Computed values

Formula & Symmetry & Functional & Result \\
\hline
vacancy-ordered double perovskite cesium hafnium iodide & - & HSE06+D3 & calculated least direct gap 2.98 eV; calculated band gap with spin-orbit coupling 2.72 eV; density 5.37 g/cm³; energy above competing phases -68 meV/atom \\
Be$_3$GePN$_5$ & #81 & HSE06 & calculated least direct gap 4.96 eV; calculated band gap with spin-orbit coupling 4.91 eV \\
Ta$_2$Ti$_4$Sr$_4$NaKN$_{12}$ & #129 & HSE06 & calculated least direct gap 1.31 eV \\
V$_3$Mn$_2$Ca$_2$NaO$_{12}$ & #142 & r²SCAN+U & calculated least direct gap 2.23 eV \\